Computed values

At the DFT-PBEsol level, FeCo2 (P-6m2) (at 4 GPa) (remark: doubtful: a reported test of magnetic order or of stability may not show what is said of it) shows a magnetic moment per atom of 0.57 μB/atom.
According to SevenNet-l3i5 (machine-learned potential), K4ZnP2 (R-3m, no. 166) (+1% biaxial strain in the (0001) plane, other dimensions held) has a total energy per atom referenced to zero strain of 0.914 meV per atom and an average in-plane stress (tensile positive) of 0.413 GPa.
At the MACE-MPA-0 (machine-learned potential) level, LaIrGe3 (I4mm, no. 107) (at 6 GPa) shows a min. optical phonon freq. at Γ (imag. as negative) of 90.40 cm⁻¹.
According to GFN1-xTB (tight binding), WMoSSe3 (P3m1, no. 156) (-3% biaxial strain in the (0001) plane) has an atomic volume of 17.8 Å³ per atom.
According to DFT-PBEsol, YNi2Si2 (I4/mmm, no. 139) (+1% uniaxial strain along [001]) has a calculated electronic band gap of 0.00 eV.
According to DFT-r2SCAN, BaAl2ZrO6 (R32, no. 155) has a harmonic mean of the directional hole effective masses of 1.095 mₑ.
At the PET-OMat-S (machine-learned potential) level, cubic strontium molybdenum trioxide (Pm-3m, no. 221) (at 2 GPa) shows an atomic volume of 13.3 Å³ per atom.
According to DFT-PBEsol, W2MoN3 (P-6m2, no. 187) (+1% biaxial strain in the (0001) plane) has an atomic volume of 10.2 Å³ per atom.
At the PBE+U level, Zn2Fe2Ta2O9 (C2, no. 5) shows a magnetic moment per atom of 0.53 μB/atom.
According to DFT-PBE, thiospinel CoNi2S4 (Fd-3m, no. 227) (+2% biaxial strain in the (100) plane) has a density of states N(E) averaged over approximately EF ± 0.4 eV of 0.586 states/eV per atom, a total energy per atom referenced to zero strain of 6.690 meV per atom and an average in-plane stress (tensile positive) of 3.674 GPa.
According to DFT (LDA), GaAl2N3 (Pm, no. 6) has a harmonic mean of the directional hole effective masses of 0.598 mₑ.
According to DFT-PBEsol, B2 RuAl (Pm-3m) (+2.4% biaxial strain in the (001) plane, other dimensions held) has a min. optical phonon freq. at Γ (imag. as negative) of 290.4 cm⁻¹.